Calculated properties

With r2SCAN, we obtain for Sr$_{8}$PtIn$_{2}$ (No. 12) a formation enthalpy of -0.39 eV per atom.
With r2SCAN, we obtain for YScFe$_{4}$ (No. 216) a formation enthalpy of -0.04 eV per atom.
Calculations on Sc2FeCu (P4/mmm) with r2SCAN yield a formation enthalpy of -0.09 eV per atom.
With r2SCAN+rVV10, we obtain for Ti3TeS5 (P3m1) a formation enthalpy of -1.40 eV per atom.
With r2SCAN+U+rVV10, we obtain for CsBiMnCl$_{6}$ (No. 149) a formation enthalpy of -1.58 eV per atom.
With r2SCAN, we obtain for MnPtGa (No. 187) a formation enthalpy of -0.58 eV per atom.
Calculations on VP$_{4}$O$_{12}$ (No. 15) with r2SCAN+U yield a formation enthalpy of -2.33 eV per atom.
Calculations on K3Cu2MgF9 (Pmmm) with r2SCAN+U yield a formation enthalpy of -2.78 eV per atom.
Calculations on SrZn2InGe (I4mm) with r2SCAN yield a formation enthalpy of -0.39 eV per atom.
With r2SCAN, we obtain for Rh$_{3}$Sb (No. 139) a formation enthalpy of -0.22 eV per atom.
Calculations on Ba$_{2}$Y$_{3}$Sn$_{4}$ (No. 14) with r2SCAN yield a formation enthalpy of -0.86 eV per atom.
Calculations on GdSeS (No. 14) with r2SCAN yield a formation enthalpy of -1.90 eV per atom.
With r2SCAN+rVV10, we obtain for TlHgInCl$_{2}$ (No. 11) a formation enthalpy of -0.81 eV per atom.
Calculations on CoRh2Zn (P4/mmm) with r2SCAN yield a formation enthalpy of -0.22 eV per atom.
Calculations on C$_{32}$H$_{24}$N$_{2}$O$_{2}$ (No. 2) with r2SCAN+rVV10 yield a formation enthalpy of -0.04 eV per atom.
With r2SCAN, we obtain for EuNiN (No. 131) a formation enthalpy of -0.82 eV per atom.
With r2SCAN, we obtain for LaCdTl (No. 194) a formation enthalpy of -0.47 eV per atom.
With r2SCAN+rVV10, we obtain for Cs$_{3}$Ce$_{3}$SnSe$_{8}$ (No. 166) a formation enthalpy of -1.67 eV per atom.
With r2SCAN+U, we obtain for Cu3ZnF8 (Cm) a formation enthalpy of -1.98 eV per atom.
With r2SCAN, we obtain for HfFeRhIn (No. 216) a formation enthalpy of -0.42 eV per atom.
Calculations on ordered AgIn$_{0.25}$Ga$_{0.75}$ (No. 44) with r2SCAN yield a formation enthalpy of 0.09 eV per atom.
Calculations on MgNi2IrC (P4/mmm) with r2SCAN yield a formation enthalpy of -0.13 eV per atom.
Calculations on Sc$_{3}$Cu$_{4}$Sn$_{2}$Si$_{2}$ (No. 71) with r2SCAN yield a formation enthalpy of -0.51 eV per atom.
Calculations on Rb3TlTh2Se6 (C2/m) with r2SCAN+rVV10 yield a formation enthalpy of -1.66 eV per atom.